With r²SCAN+rVV10, we obtain for C₁₅H₁₂N₆OPbS₂ (space group P-1, No. 2) a density-of-states mass of conduction electrons of 4.5 m_0, a conduction-band effective DOS at 300 K of 2.4e+20 per cm³, an energy distance from the lowest conduction band to the next of 0.12 eV, a hole effective mass m_h* of 12 m_0, a m_h* (DOS) of 9.9 m_0 and an effective density of states for holes at T = 300 K of 7.8e+20 per cm³.

Calculations on KLiPbF₄ (space group P2₁/m, No. 11) with DFT (r2SCAN) yield a density-of-states mass of conduction electrons of 3.2 m_0, a conduction-band effective DOS at 300 K of 1.4e+20 per cm³, an energy distance from the lowest conduction band to the next of 0.10 eV, a hole effective mass m_h* of 8.7 m_0, a m_h* (DOS) of 16 m_0 and an effective density of states for holes at T = 300 K of 1.7e+21 per cm³.

With DFT (r2SCAN), we obtain for La₂TiNbN₅ (space group Cmc2₁, No. 36) a density-of-states mass of conduction electrons of 0.63 m_0, a conduction-band effective DOS at 300 K of 1.2e+19 per cm³, an energy distance from the lowest conduction band to the next of 1.01 eV, a hole effective mass m_h* of 1.0 m_0, a m_h* (DOS) of 1.9 m_0 and an effective density of states for holes at T = 300 K of 6.6e+19 per cm³.

With DFT (r2SCAN), we obtain for Na2MnIr2S6 (space group C2/m) a density-of-states mass of conduction electrons of 6.7 m_0, a conduction-band effective DOS at 300 K of 4.3e+20 per cm³, a CB1–CB2 separation within the CBM spin channel of 0.12 eV, a hole effective mass m_h* of 1.1 m_0, a m_h* (DOS) of 1.4 m_0 and an effective density of states for holes at T = 300 K of 4.2e+19 per cm³.